Ni1 O4 W1 (010) surface (P2/c), 11.2 Å film by HSE06 (remark: not the ground state) -> ⟨dNN⟩ 1.833 Å, distance between the top and bottom atomic planes of the slab 10.59 Å, shortest interatomic contact 1.748 Å
Ni1 Ti3 (001) surface (Cmcm), 8.2 Å film by HSE06 -> theoretical bandgap energy 0.00 eV
Al3 Ga1 In2 Sb6 (P1) by r2SCAN -> cell length a 6.291 Å, lattice parameter b 7.697 Å, unit-cell parameter c 8.902 Å
Co1 Fe3 Ni1 (110) surface (P4mm), 5.2 Å film by vdW-DF-C09 -> near-Fermi-level density of states (DOS, window half-width ≈ 0.2 eV) 1.115 states/eV per atom, spin polarisation in the vicinity of the Fermi level -58.10 %, maximum atom-resolved spin moment 2.977 Bohr magnetons
Al1 Sc4 Zn3 (11-20) surface (R-3m), 11.7 Å film by PBEsol -> surface energy σ 1.49 J m⁻²
RbHgBr3 (C2/m), (110) surface, 8.3 Å film by HSE06 -> ⟨dNN⟩ 2.777 Å, distance between the top and bottom atomic planes of the slab 7.333 Å, shortest interatomic contact 2.518 Å
As1 Bi2 O10 P1 Pb2 (P1) by r2SCAN -> ΔE_mix vs. P-1 PbBiPO5 and P-1 PbBiAsO5 3.111 meV/atom
Ge2 P1 V6 (P31m), v_Ge⁰ defect, 27-atom cell by r2SCAN -> average nearest-neighbor outward relaxation at the defect site 0.007 Å, maximum host-atom displacement 0.233 Å